Computed values

r2SCAN predicts that YTa3N6 [P21/c] has a volume of 12.2 Å³ per atom.
r2SCAN+rVV10 gives Hf2Se5 [P21/m, no. 11] a volume of 24.5 Å³ per atom.